DFT results

PET-MAD-S 1.6 (machine-learned potential) run on Ti2NbCN2 (I4/mmm) finished: bulk modulus = 261 GPa